DFT results

* cubic diamond (C), (Va_C–Va_C) defect complex, charge -1, spin 1/2, about Cs symmetry, nucleus: C with 4 C at 1.54 to 1.55 Å, 5.3 Å from the atom with the most spin, mean of 2 alike: PBEsol on HSE06 geometries (remark: may be spin-contaminated) A_iso(¹³C) -13.7 MHz, dipolar ¹³C hyperfine coupling constant T (A∥ = a_iso + 2T) -1.95 MHz, Voronoi spin population of the atom -0.015 electrons
* zircon-type HfSiO4, (N_O–Va_O) defect complex, in its lowest form at each charge: DD-r2SCAN (remark: the supercell may bias an open shell's anisotropy; not checked against measurements) lowest principal value of the defect elastic dipole, q = +2, Fermi energy at the valence-band maximum (expansion positive) -4.2 eV, median eigenvalue of P_ij for q = +2 and E_F = E_v (positive = lattice expansion) 4.3 eV, maximum eigenvalue of the elastic dipole tensor P_ij for q = +2 and E_F = E_VBM (positive = expansive) 19.9 eV